Q: What does transition-state theory on HSE06-D3(BJ)//r2SCAN+rVV10 give for the reaction MoF5* + H2 → MoHF4* + HF on amorphous Si3N4 with 4.3 NH2 and 4.3 NH per nm², carrying the product of N-H* + MoF6 → N-MoF5* + HF (1.16 nm² cell, gas at 10 Pa) (remark: not checked against measurements; its edge-sharing tetrahedra may be unusually reactive; one patch of a glass that a learned potential made; the precursor's own reaction is doubtful; the saddle may be that of another motion; the slab has a lower form)?
A: The log10(net TOF / s⁻¹) at 150 °C, without competing reactions is -10.6, the log10(net TOF / s⁻¹) at 250 °C, without competing reactions is -8.3, the log10(net TOF / s⁻¹) at 350 °C, without competing reactions is -6.7 and the log10(net TOF / s⁻¹) at 450 °C, without competing reactions is -5.5.

Q: What does transition-state theory on optB88-vdW//r2SCAN+rVV10 give for the reaction O-H* + SiH3(NSi2H6) → O-SiH3* + disilazane on methylated a-SiO$_2$ representing SiOCH, with surface densities of 2.8 nm⁻² for Si-CH$_3$ and 1.4 nm⁻² for OH (in-plane cell area 1.45 nm², pressure of the gas 10 Pa) (remark: r2SCAN+rVV10 missed its lab check on sticking probabilities; one patch of a glass that a learned potential made; the slab may have a lower form)?
A: The log10(net TOF / s⁻¹) at 150 °C, without competing reactions is -4.0, the log10(net TOF / s⁻¹) at 250 °C, without competing reactions is -3.5, the log10(net TOF / s⁻¹) at 350 °C, without competing reactions is -3.2 and the log10(net TOF / s⁻¹) at 450 °C, without competing reactions is -2.9.

Q: What does transition-state theory on optB88-vdW//r2SCAN+rVV10 give for the reaction Ru(dmbd)(CO)3 → Ru(dmbd)(CO)2* + CO* (Ru(dmbd)(CO)3 = tricarbonyl(2,3-dimethylbutadiene)ruthenium) at a full inhibitor layer of aniline (bound by aniline → C6H6N* + ½ H2; 1.9 per nm²) on Ru (0001), bare (in-plane cell area 1.57 nm², pressure of the gas 10 Pa) (remark: not checked against measurements; from a constrained structure, not a true saddle; the rate leaves out the wait in a deeper state, so may be far too fast; the top may be a constrained point on the way into the layer; with estimated vibrations)?
A: The log10(net TOF / s⁻¹) at 150 °C, without competing reactions is 2.3, the log10(net TOF / s⁻¹) at 250 °C, without competing reactions is 1.4 and the log10(net TOF / s⁻¹) at 350 °C, without competing reactions is 0.8.

Task: estimate the transition-state theory on HSE06-D3(BJ)//r2SCAN+rVV10 result for the reaction O-[C4H12NSi]* + HfI4 → O-HfI3* + [C4H12NSi]I at a full inhibitor layer of bis(dimethylamino)dimethylsilane (bound by SiMe2(NMe2)2 + H* → SiC4H12N* + C2H7N; 1.7 per nm²) on a-HfO$_2$ slab with 6.7 surface OH per nm² (in-plane cell area 1.19 nm², pressure of the gas 10 Pa) (remark: not checked against measurements; an unconfirmed saddle; one patch of a glass that a learned potential made; with estimated vibrations).
Answer: log10(net TOF / s⁻¹) at 150 °C, without competing reactions -13.6, log10(net TOF / s⁻¹) at 250 °C, without competing reactions -11.5 and log10(net TOF / s⁻¹) at 350 °C, without competing reactions -10.1